Simulation summary

| Compound | Case | Functional | Remark | Participation of the named motion in the band [%] |
|---|---|---|---|---|
| hydroxylated α-cristobalite SiO2(101) (single silanols, 4.9 OH/nm²) | band of the Si-I stretch of I bonded to Si (mixed with the skeletal bend at SiH2 bonded to I and O; one mode per cell) at the reacting site before the step O-SiH2I* + H2O → O-SiH2(OH)* + HI (earlier: SiH2I2 binds at O-H and loses I as HI), in-plane cell area of 1.6 nm² | r2SCAN+rVV10 | less sure, as it couples to atoms that were held | 58 |
| 2×1-reconstructed (100) face of silicon with each row consisting of identically oriented OH–Si–Si–H dimers | band of the antisymmetric Hf-Cl stretch of Cl bonded to Hf (one mode per cell) at the reacting site after the step O-H* + HfCl4 → O-HfCl3* + HCl, in-plane cell area of 1.2 nm² | r2SCAN+rVV10 | the product may have lower forms; less sure, as it couples to atoms that were held | 77 |
| β-Si3N4(0001) with 6.0 NH2 and 6.0 NH per nm² | band of the antisymmetric Mo-Cl stretch of Cl bonded to Mo (mixed with the skeletal bend at Mo bonded to three Cl and two N; skeletal bend at Si bonded to four N; one mode per cell) at the reacting site after the step N-MoCl4* + NH3 → N-MoCl3(NH2)* + HCl (earlier: MoCl5 binds at N-H and loses Cl as HCl; one surface proton had also moved), 1.5 nm² cell | r2SCAN+rVV10 | the product may have lower forms; less sure, as it couples to atoms that were held | 64 |
| hydroxylated monoclinic HfO2(001), with 7.6 bridging OH per nm² | band of the antisymmetric Hf-O stretch of O bonded to three Hf (mixed with the bend of OH bonded to three Hf; skeletal bend at Hf bonded to three Cl and three O; the 2nd highest in wavenumber of 3 such; one mode per cell) at the reacting site after the step O-H* + HfCl4 → O-HfCl3* + HCl, 1.1 nm² cell | r2SCAN+rVV10 | the product may have lower forms; less sure, as it couples to atoms that were held | 29 |
| hydroxylated α-Al2O3(0001) (15.3 bridging OH/nm²) | band of the Al-O stretch of OH bonded to two Al (mixed with the motion of the slab's own bonds; 2 modes per cell) at the reacting site after the step O-H* + O-HfCl3* → (O)2HfCl2* + HCl (earlier: HfCl4 binds at O-H and loses Cl as HCl), in-plane cell area of 1.4 nm² | r2SCAN+rVV10 | the product may have lower forms; less sure, as it couples to atoms that were held | 47 |